Simulation summary

r2SCAN with HSE06 band edges predicts that the point defect S_Cd in ordered Mg0.8Cd0.2S in I-4m2, no. 119 has a ZPL energy for hole capture by the -1 charge state of 2.27 eV, a d_FC (hole capture, initial charge state -1) of 1.01 eV, a mean phonon energy ħω for hole capture at q = -1 of 24 meV, a Huang–Rhys factor (lower bound) for hole capture in the -1 charge state of 41.5, a classical barrier height E_b for nonradiative h⁺ capture at q = -1 of 0.40 eV and an emission maximum assuming radiative hole capture by a center of charge -1 of 1.27 eV.